Calculated properties

- ferroelectric orthorhombic hafnia, F substituting for O adjacent to Ti substituting for Hf ($\mathrm{F_{O}}$–$\mathrm{Ti_{Hf}}$), charge -1, spin 1, on the O site with 3 Hf at a mean 2.10 Å, about C1 symmetry, nucleus: Hf with 7 O at 2.06 to 2.29 Å, 3.48 Å from the atom with the most spin: DD-PBE0 on HSE06 geometries (remark: the electron may be partly the host's own) Voronoi spin population of the atom 0.004 electrons
- amorphous SiO2 with 4.1 OH per nm², reaction O-H* + O-Pd(acac)* → (O)2Pd* + Hacac (later ligand exchange; following O-H* + Pd(acac)2 → O-Pd(acac)* + Hacac; the grafted Pd is bonded to one O and one OH of the surface), 1.45 nm² cell: RPBE//r²SCAN+rVV10 (remark: not checked against measurements; may be largely strain; one patch of a glass that a learned potential made; the initial surface has a lower form) energy of the separated products relative to the initial state 2.20 eV, reaction energy to the adsorbed products, before desorption 1.02 eV
- diamond-cubic germanium (Fd$\bar{3}$m), C at a substitutional site adjacent to N at a substitutional site ($\mathrm{C_{Ge}}$–$\mathrm{N_{Ge}}$), at the measured lattice, charge -1, C3v symmetry, atom: the defect's N, with 3 Ge as neighbours: r2SCAN (remark: a nearby empty level may soften the modes too much; the cell may be too small) maximum eigenvalue of the atom's 3×3 on-site Hessian block (all other atoms frozen) 15.1 eV/Å², middle eigenvalue of the on-site force-constant matrix with all other atoms held fixed 15.1 eV/Å², lowest eigenvalue of the single-atom Hessian (all other atoms frozen) 2.83 eV/Å²
- Ni transport along the Σ11 (113)/[1$\bar{1}$0] symmetric tilt grain boundary in face-centred cubic Rh: RPBE (remark: the same calculation in r2SCAN missed its lab check) E$_m$ of the substitutional Ni–Rh vacancy pair along [1$\bar{1}$0] 0.87 eV, E$_m$ of the substitutional Ni–Rh vacancy pair along [33$\bar{2}$] 1.44 eV, barrier to nickel migration by an interstitial or interstitialcy mechanism along [1$\bar{1}$0] 1.58 eV, barrier to nickel migration by an interstitial or interstitialcy mechanism along [33$\bar{2}$] 1.58 eV